Task: estimate the HSE06 result for orthorhombic AgClH₂O (space group Pmma).
Answer: strong-absorption onset (α = 10 μm⁻¹) 5.212 eV, reflectivity at 589 nm 7.987 %, 589 nm refractive index 1.788, extinction coefficient at 589 nm 0.000, 193 nm refractive index 1.934 and extinction coefficient at 193 nm 0.481